Simulation summary

[r2SCAN meta-GGA] Ta₂Fe₃Si (space group P6₃/mmc): 5d-projected electron count per Ta site in the occupied bands = 4.1, occupied Ta 5d band centre relative to EF = -2.65 eV, 3d-projected electron count per Fe site in the occupied bands = 6.8, occupied Fe 3d band centre relative to EF = -2.79 eV, 3p-projected electron count per Si site in the occupied bands = 3.2, occupied Si 3p band centre relative to EF = -4.45 eV
[r2SCAN meta-GGA] Mg₁₂InGa₆ (space group R-3): spectral reflectance R(λ) at 450 nm = 85 %, spectral reflectance R(λ) at 550 nm = 85 %, spectral reflectance R(λ) at 633 nm = 84 %, spectral reflectance R(λ) at 650 nm = 84 %
[r2SCAN shifted to the HSE06 gap] lanthanum tantalum oxynitride (space group P2₁/c): long-wavelength refractive index = 2.81, electronic contribution to the dielectric constant = 7.91, refractive index at a wavelength of 589 nm = 3.06, optical anisotropy Δn in the long-wavelength limit = 0.300, birefringence value (Δn) at λ = 589 nm = 0.444, photon energy hν at the 1 per micron onset of direct absorption = 2.65 eV
[r2SCAN meta-GGA] CsCl-type ScPt: total DOS at the Fermi energy calculated with SOC = 0.51 per eV per atom, E_coh (SOC) = 5.86 eV atom⁻¹
[r2SCAN meta-GGA] Ta₅Ru (space group P4/mmm): average Ta Bader charge = 0.25 e, average Ru Bader charge = -1.26 e
[HSE06 hybrid DFT] CaSO4 (space group P6422): theoretical lowest direct bandgap = 7.60 eV, theoretical band gap with SOC = 7.60 eV
[r2SCAN + spin-orbit coupling] LaVSn₃ (space group P6₃/mmc): magnetocrystalline anisotropy K = 0.46 MJ/m³, MAE = 0.36 meV per magnetic atom
[r2SCAN meta-GGA] LaAu4In5 (space group C2/m): spectral reflectance R(λ) at 450 nm = 61 %, spectral reflectance R(λ) at 550 nm = 63 %, spectral reflectance R(λ) at 633 nm = 66 %, spectral reflectance R(λ) at 650 nm = 66 %
[HSE06 hybrid DFT] Ba₅BiI₅ (space group C2/m): theoretical band gap with SOC = 0.00 eV
[r2SCAN+rVV10] Rb₃Y₂PuSe₆ (space group C2/m): electron DOS mass mde = 13 m0, effective density of states in the conduction band at 300 K = 1.2e+21 cm⁻³, energy separation to the next conduction band of the same spin = 0.00 eV, energy of the opposite-spin conduction band minimum above the CBM = 0.59 eV, m*_DOS,h = 18 m0, valence band effective density of states Nv at 300 K = 1.8e+21 cm⁻³
[r2SCAN+rVV10] RbFeNbTe3 (space group P21/m): 5s-projected electron count per Te site in the occupied bands = 1.8, occupied Te 5s band centre relative to EF = -11.63 eV, 5p-projected electron count per Te site in the occupied bands = 4.5, occupied Te 5p band centre relative to EF = -3.23 eV
[r2SCAN meta-GGA] K3AgMg2F9 (space group C2/m): electron m* (∥ b) = 7.4 m0
[r2SCAN meta-GGA] Sr2Ag5Al3 (space group Ibam): V/N = 22.0 Å^3/atom
[r2SCAN meta-GGA] GaAl₂(PO₄)₃ (space group C2): mh at 8° to the (001) plane normal = 4.9 m0, hole effective mass mh* at 8° from [100] = 19 m0, hole effective mass along [010] = 25 m0
[r2SCAN meta-GGA] Ta₂MoB₂ (space group P4/mbm): N_5d(EF) of Ta in states/(eV·Ta atom) = 0.21, N_4d(EF) of Mo in states/(eV·Mo atom) = 0.44, N_2p(EF) of B in states/(eV·B atom) = 0.069
[r2SCAN meta-GGA] Ti₂CrIr₂PdAl₂ (space group P-4m2): net spin moment = 0.16 μ_B/atom
[r2SCAN meta-GGA] CuAg₂Zn (space group P4mm): colour parameter L* = 96, a* = -5, color parameter b* = 15, CIELAB chroma = 15
[r2SCAN meta-GGA] K₃Ga₃As₄ (space group Pnna): r2SCAN band gap before spin-orbit correction = 1.54 eV
[r2SCAN meta-GGA] BaCuAl (space group Pnma): 5p-projected electron count per Ba site in the occupied bands = 6.0, occupied Ba 5p band centre relative to EF = -13.98 eV, 3d-projected electron count per Cu site in the occupied bands = 9.8, occupied Cu 3d band centre relative to EF = -3.15 eV, 3p-projected electron count per Al site in the occupied bands = 2.8, occupied Al 3p band centre relative to EF = -2.18 eV
[r2SCAN meta-GGA] WMoPt₃ (space group C2/m): interband part of Im ε(ω) at a photon energy of 0.5 eV = 105, interband part of Im ε(ω) at a photon energy of 0.75 eV = 83, interband part of Im ε(ω) at a photon energy of 1 eV = 64, interband part of Im ε(ω) at a photon energy of 1.25 eV = 53, interband part of Im ε(ω) at a photon energy of 1.5 eV = 45, interband part of Im ε(ω) at a photon energy of 2 eV = 35
[r2SCAN meta-GGA] Ca₂AlTiO₆ (space group P2₁/c): density of electronic states at εF = 0.40 per eV per atom
[r2SCAN meta-GGA] La₂Ru₃PtGe₄ (space group P-4m2): unscreened free-carrier plasma energy ħω_p = 3.26 eV, minimum principal-axis bare plasma energy ħω_p,min = 2.67 eV, lowest plasmon frequency = 14.59 eV, αs (opaque sample) = 49 %, visible light transmittance of a 10 nm film = 28 %, spectral extent of optical hyperbolicity = 0.00 eV
[r2SCAN meta-GGA] Ra2SrUO6 (space group P21/c): average Ra Bader charge = 1.62 e, average Sr Bader charge = 1.60 e, average U Bader charge = 2.92 e, average O Bader charge = -1.29 e
[r2SCAN meta-GGA] K₄CaF₆ (space group R-3c): Ca-site Vzz = 0.00 ×10²¹ V/m², F-site Vzz = -0.58 ×10²¹ V/m², (Vxx − Vyy)/Vzz at the F site = 0.44
[r2SCAN meta-GGA] SmZn₃ (space group Pnma): ⟨V_Bader⟩(Sm) = 19.4 Å3, ⟨V_Bader⟩(Zn) = 18.5 Å3
[r2SCAN meta-GGA] Sr₃Rh₂PaO₉ (space group C2/m): V/N = 13.6 Å^3/atom
[r2SCAN meta-GGA] GdPd₃ (space group Pm-3m): average Gd Bader charge = 1.57 e, average Pd Bader charge = -0.52 e
[r2SCAN meta-GGA] PaPt2Zn (space group R-3m): Re(ε) at 633 nm = 1.6, ε2 at 633 nm = 23
[r2SCAN meta-GGA] Mg₅Pd₄Au (space group P4/mmm): spectral reflectance R(λ) at 450 nm = 62 %, spectral reflectance R(λ) at 550 nm = 64 %, spectral reflectance R(λ) at 633 nm = 75 %, spectral reflectance R(λ) at 650 nm = 78 %
[r2SCAN meta-GGA] SrCaAl (space group Pnma): ΔHf = -0.15 eV atom⁻¹
[r2SCAN meta-GGA] Sc₃IrIn₂Al₃ (space group P-62m): In quadrupolar coupling magnitude = 153 MHz, highest pure quadrupole resonance frequency of indium = 25.5 MHz, Al-site Vzz = -2.21 ×10²¹ V/m², (Vxx − Vyy)/Vzz at the Al site = 0.21, Al quadrupolar coupling magnitude = 7.82 MHz, highest pure quadrupole resonance frequency of aluminum = 2.33 MHz
[HSE06 hybrid DFT] Ni2CoCl6 (space group C2/m): theoretical E_gap = 4.19 eV